DFT results

V5Cr4Ga (P4/mmm) by r²SCAN (remark: metallic, and in good metals electrons carry most of the heat) -> bulk over shear modulus 2.09, longitudinal sound speed 5.48 km/s, transverse sound speed 2.96 km/s, mean sound speed 3.31 km/s, Debye temperature 418 K, minimum lattice thermal conductivity 1.1 W/(m K)
orthorhombic CuMg3Y (Cmmm) by r²SCAN -> permittivity at 633 nm (ε1) -14, permittivity at 633 nm (ε2) 16
Co2SiO4 (Pnma) by r2SCAN+U -> bulk modulus 148 GPa; vs expt.: bulk modulus 148.2 GPa (olivine, single crystal, 298 K, adiabatic, Hill average of single-crystal constants, resonance)
triclinic Bi6MgO20P4 (P-1) by r2SCAN shifted to the HSE06 gap -> refractive index at 589 nm (at 31° from a) 2.03, refractive index at 589 nm (at 49° from b) 2.08, refractive index at 589 nm (at 19° from c) 2.09
cubic As4Hf3Ni3 (I-43d) by r²SCAN -> elastic constant (C11) 272 GPa, elastic constant (C12) 98.2 GPa, elastic constant (C44) 68.3 GPa
Tl3CdNp2O9 (P-3m1) by r2SCAN+U -> field gradient Vzz (Cd) -0.94 ×10²¹ V/m², field gradient's asymmetry (Cd) 0.00
La2Ga3Si (P-6m2) by r²SCAN -> absorption of a small sphere in water (400 to 700 nm) 14 μm²/μm³, absorption of a small sphere in water (700 to 1350 nm) 4.3 μm²/μm³
tetragonal AuPd4Zn3 (P4/mmm) by r²SCAN -> elastic constant (C11) 217 GPa, elastic constant (C12) 119 GPa, elastic constant (C13) 147 GPa, elastic constant (C33) 190 GPa, elastic constant (C44) 77.8 GPa, elastic constant (C66) 60.4 GPa